Calculated properties

According to ωB97M-V/SMD//B3LYP-D4, the solute Si(GeH3)2(OH)-GeH3 in liquid H2O (before reaction begins at the bond denoted by the dash) has a Si–Ge(leaving group) Wiberg bond index of 0.94, a charge of the central Si in Knizia's intrinsic atomic orbital scheme of 0.64 e, an IAO charge q(Ge) of the leaving atom of 0.19 e, a HOMO level of -9.041 eV and a LUMO energy level (E_LUMO, potentially a diffuse state) of 0.870 eV. At the ωB97M-V/SMD//B3LYP-D4 level, the second intermediate in the aqueous cleavage of the Si-Ge bond of SiH2F-GeH3 (a cluster model of SiGe) by HF2⁻ (3 further explicit waters, etchant at 1 mol/L, associative path; at this point: with the bond broken and a new group on the center) shows a Si–Ge(leaving group) Wiberg bond index of 0.06, a charge of the central Si in Knizia's intrinsic atomic orbital scheme of 1.48 e and an IAO charge q(Ge) of the leaving atom of -0.38 e. According to ωB97M-V/SMD//B3LYP-D4, the second intermediate in the aqueous oxidation of the Si-Ge bond of SiH(GeH3)(OH)-GeH3 (a cluster model of SiGe) by H2O2 (3 further explicit waters, etchant at 1 mol/L, multistep oxidation; at this point: adduct) has a Si–Ge(leaving group) Wiberg bond index of 0.95, a charge of the central Si in Knizia's intrinsic atomic orbital scheme of 0.71 e and an IAO charge q(Ge) of the leaving atom of 0.22 e. At the ωB97M-V/SMD//B3LYP-D4 level, the first intermediate in the aqueous oxidation of the Si-Ge bond of Si(GeH3)(OH)2-GeH3 (a cluster model of SiGe) by H2O2 with F⁻ (3 further explicit waters, etchant at 1 mol/L, its parts already together, multistep oxidation; at this point: adduct) shows a Si–Ge(leaving group) Wiberg bond index of 0.89, a charge of the central Si in Knizia's intrinsic atomic orbital scheme of 1.21 e, an IAO charge q(Ge) of the leaving atom of 0.14 e and a Wiberg bond index (WBI) for the new Si-F bond of 0.36. At the ωB97M-V/SMD//B3LYP-D4 level, the intermediate in the aqueous oxidation of the Si-Ge bond of Si(OSiH3)3-GeH3 (a cluster model of SiGe under its native oxide) by HO2⁻ (3 further explicit waters, etchant at 1 mol/L, multistep oxidation; at this point: adduct) shows a Si–Ge(leaving group) Wiberg bond index of 0.82, a charge of the central Si in Knizia's intrinsic atomic orbital scheme of 1.52 e and an IAO charge q(Ge) of the leaving atom of 0.12 e.